[r2SCAN+rVV10] amorphous SiO2 surface with 4.1 OH nm⁻², etch step (*O)SiF3 + HCl(g) + H2O(g) → *OH + H2O(g) + SiClF3(g) (HCl breaking the last Si-O back bond, with H2O as the proton's relay; once the site has reacted with 2 HF), initial first coordination shell of one Si: F at 1.56, 1.57, 1.57 Å and O at 1.60 Å, in-plane cell area 1.45 nm² (remark: this method missed its lab check on barriers; one patch of a glass that a learned potential made; one site of one small amorphous model; the surface is metastable, as it has a lower form): activation energy Ea, referenced to the adsorbed state = 0.98 eV, relative energy of the transition state, with the separated reactants as zero = -0.12 eV, reverse activation energy from the adsorbed products = 0.30 eV, overall activation barrier including product desorption (maximum energy increase from any state to a subsequent one) = 1.45 eV